Al2AsP (R3m, no. 160), +2.4% (0001) biaxial strain, out-of-plane dimension fixed
functional: r2SCAN
theoretical direct gap E_g,dir: 2.374 eV

CoNiRuSi6 (P3m1, no. 156)
functional: PBEsol
lattice parameter a: 3.804 Å
c lattice constant: 9.599 Å
density ρ: 5.346 g/cm³
mean distance to the closest neighbouring atom: 2.312 Å
distance from cobalt to the closest atom in its first coordination shell: 2.257 Å
largest Co–ligand distance in the first coordination shell: 2.338 Å